| crystal | case | method | remark | result |
|---|---|---|---|---|
| fluorinated (-111) surface of monoclinic HfO2 with 18.3 fluorine atoms per square nanometer | one impact of a neutral 25 eV Xe atom, target at 0 K, bombarded at normal incidence, line of incidence 1.14 Å from F (1.0 Å above the surface) and 1.30 Å from Hf (0.5 Å deep), depth zero at the highest host atom, negative on the vacuum side | r2SCAN molecular dynamics | the total energy wasn't well conserved; one trajectory, not a mean | kinetic energy (KE) of the substrate atoms at a simulation time of 345.1 fs 5.73 eV |
| bare TiN(100) | one impact of a neutral 50 eV Ar atom, incident along the normal, on a line that passes 1.08 Å from N at the top and 1.12 Å from Ti 0.2 Å below the top, slab at 0 K, depths below the host's highest atom, negative above it | r2SCAN molecular dynamics | one trajectory, not a mean | kinetic energy (KE) of the substrate atoms at a simulation time of 31.8 fs 21.17 eV; kinetic energy (KE) of the substrate atoms at a simulation time of 97.5 fs 15.05 eV; kinetic energy (KE) of the substrate atoms at a simulation time of 138 fs 16.74 eV; kinetic energy (KE) of the substrate atoms at a simulation time of 160.3 fs 14.99 eV; kinetic energy (KE) of the substrate atoms at a simulation time of 194.3 fs 12.85 eV; kinetic energy (KE) of the substrate atoms at a simulation time of 236.7 fs 12.14 eV |
| (2×1)-reconstructed silicon (100) surface with one hydrogen atom bonded to each dimer atom | one impact of a neutral 25 eV Kr atom, normal incidence, impact parameter 1.92 Å to Si (1.2 Å below the top) and 0.14 Å to another Si (2.5 Å below the top), slab at 0 K, depths below the host's highest atom, negative above it | r2SCAN molecular dynamics | one trajectory, not a mean | kinetic energy (KE) of the substrate atoms at a simulation time of 56.2 fs 4.27 eV; kinetic energy (KE) of the substrate atoms at a simulation time of 58.4 fs 5.39 eV; kinetic energy (KE) of the substrate atoms at a simulation time of 137.7 fs 4.54 eV; kinetic energy (KE) of the substrate atoms at a simulation time of 256.5 fs 5.15 eV; kinetic energy (KE) of the substrate atoms at a simulation time of 412.7 fs 4.59 eV; kinetic energy (KE) of the substrate atoms at a simulation time of 538.1 fs 3.43 eV |
| β-Si3N4(0001) with 6.0 NH2 and 6.0 NH per nm², after 4.0 exchanges per nm² of NH2 for F | one impact of a neutral 25 eV Ar atom, incident along the normal, aimed at a point 0.1 Å from the highest Si atom, on a line that passes 0.54 Å from H 0.8 Å above the top and 0.95 Å from N at the top, slab at 0 K, depths below the host's highest atom, negative above it | r2SCAN molecular dynamics | the total energy wasn't well conserved; one trajectory, not a mean | kinetic energy (KE) of the substrate atoms at a simulation time of 184.4 fs 7.03 eV; kinetic energy (KE) of the substrate atoms at a simulation time of 265.3 fs 5.53 eV |
| rearranged form of amorphous SiO2 with F | one impact of a neutral 25 eV H atom, incident along the normal, on a line that passes 0.56 Å from F 1.4 Å below the top and 0.92 Å from Si 2.3 Å below the top, slab at 0 K, depths below the host's highest atom, negative above it | r2SCAN molecular dynamics | one trajectory, not a mean; a learned potential made the glass | kinetic energy (KE) of the substrate atoms at a simulation time of 6.2 fs 1.30 eV; kinetic energy (KE) of the substrate atoms at a simulation time of 7.2 fs 1.38 eV; kinetic energy (KE) of the substrate atoms at a simulation time of 19.7 fs 2.72 eV; kinetic energy (KE) of the substrate atoms at a simulation time of 26.8 fs 3.39 eV; kinetic energy (KE) of the substrate atoms at a simulation time of 33 fs 4.07 eV; kinetic energy (KE) of the substrate atoms at a simulation time of 50.6 fs 5.18 eV |
| bare W(110) | one impact of a neutral 50 eV Ar atom, incident at 55° from the normal, on a line that passes 1.26 Å from W at the top and 1.01 Å from W at the top, slab at 0 K, depths below the host's highest atom, negative above it | r2SCAN molecular dynamics | one trajectory, not a mean | kinetic energy (KE) of the substrate atoms at a simulation time of 26.1 fs 0.01 eV; kinetic energy (KE) of the substrate atoms at a simulation time of 30.4 fs 0.06 eV; kinetic energy (KE) of the substrate atoms at a simulation time of 40.1 fs 3.85 eV; kinetic energy (KE) of the substrate atoms at a simulation time of 46.3 fs 5.94 eV; kinetic energy (KE) of the substrate atoms at a simulation time of 50.8 fs 9.05 eV; kinetic energy (KE) of the substrate atoms at a simulation time of 65.3 fs 7.28 eV |
| bare Ru(0001) | one impact of a neutral 50 eV Ar atom, incident along the normal, aimed at a point 0.1 Å from the middle of the widest gap between the top atoms, on a line that passes 1.46 Å from Ru at the top and 1.58 Å from Ru at the top, slab at 0 K, depths below the host's highest atom, negative above it | r2SCAN molecular dynamics | one trajectory, not a mean | kinetic energy (KE) of the substrate atoms at a simulation time of 185.6 fs 12.61 eV; kinetic energy (KE) of the substrate atoms at a simulation time of 687.6 fs 7.87 eV |